Calculated properties

When Lu2V2O7 (P-1) is calculated with r2SCAN+U, the volume is 13.9 A^3/atom.
We ran DFT (r2SCAN) on CaV2O6 (C2/m) and found that its modulus of elasticity in shear is 29 GPa and its Young's modulus is 68 GPa.
When Zn3BeTe4 (P-43m) is calculated with DFT (r2SCAN), the volume is 27.0 A^3/atom.
When the (11-1) surface of two-layer pseudowollastonite (CaSiO3) (C2/c) is calculated with DFT (r2SCAN), the surface energy is 0.93 J/m^2.
When BiScS3 (P21/m) (temperature: 300) is calculated with Boltzmann equation in the hybrid HSE06+D3, the average κ_L at 300 K (HSE06, BTE) is 5.25 W/(m·K), the phonon thermal conductivity κ_ph in the direction where it is lowest, from the Boltzmann equation with HSE06 at 300 K is 1.82 W/(m·K), the ratio of κ_L along the most conductive direction to that along the least conductive at 300 K (Boltzmann transport, HSE06) is 4.40, the mode-averaged relative phonon linewidth ⟨Γ/ω⟩ (HSE06 + BTE, 300 K) is 1.62 % and the off-diagonal share of the lattice thermal conductivity at 300 K in an HSE06 BTE calculation is 3.19 %.
When BaBe(PO4)F (Cc) is calculated with DFT (r2SCAN), the net magnetization is 0.00 μ_B/atom.
When Ir3Ge7 (Im-3m) is calculated with r2SCAN, harmonic, the square root of the one-axis MSD of germanium atoms at 298 K calculated with the r²SCAN functional is 0.0699 Å.
When a (210) slab of BaCu2Te2 (Pnma) is calculated with DFT (r2SCAN), the surface energy is 0.41 J/m^2.
When MnCrTi(PO4)3 (R3c) is calculated with r2SCAN+U, the Λ_50 (r2SCAN+U phonon BTE, 300 K) is 33.1 nm and the r2SCAN+U BTE 4ph share of heat-carrying phonon scattering at T = 300 K is 19.0 %.
We ran DFT (r2SCAN) on Ba2S (P4/nmm) and found that its volume is 44.2 A^3/atom.
We ran r2SCAN+rVV10 on a (11-20) slab of La4SiO2 (R-3m) and found that its surface energy is 0.79 J/m^2.
We ran PBEsol, with HSE06's band energies on Ag2BeGeS4 (I-4) and found that its relative contribution of acoustic modes to the resistivity of holes, to the nearest 5% is 5 %, its hole transport relaxation time τ_h is 13 fs, its mobility of holes in the c direction for tetragonal, trigonal or hexagonal symmetry is 22 cm2/V·s, its μ_h (best axis, full matrix elements) is 22 cm2/V·s, its magnitude of the thermoelectric power α for hole doping of 10¹⁸ cm⁻³ within that model is 570 μV/K and its m*_DOS,h (HSE06 bands) is 1.96 m_0.